When the reaction MoO2Br2 → MoO2Br2* (between the inhibitors) at a full inhibitor layer of aniline (bound by aniline → C6H6N* + ½ H2; 4.5 per nm²) on clean TiN(100) (simulation cell cross-section 1.78 nm²) is calculated with optB88-vdW//r2SCAN+rVV10 (remark: not checked against measurements; the top may be a constrained point on the way into the layer), the transition-state energy (relative to the separated reactants) is 0.34 eV. When the reaction [C5H7O2]* + Ru(tmm)(CO)3 → [C5H7O2]Ru(tmm)(CO)2* + CO (Ru(tmm)(CO)3 = tricarbonyl(trimethylenemethane)ruthenium) at a full inhibitor layer of acetylacetone (enol) (bound by Hacac + OH* → C5H7O2* + H2O; 3.3 per nm²), less one molecule per cell, on amorphous HfO2 surface bearing 6.7 OH groups per nm² (simulation cell cross-section 1.19 nm²) is calculated with ωB97M-V//r2SCAN+rVV10 (remark: not checked against measurements; an unconfirmed saddle; one patch of a glass that a learned potential made), the transition-state energy (relative to the separated reactants) is 1.48 eV and the activation barrier (from the adsorbed state) is 2.06 eV.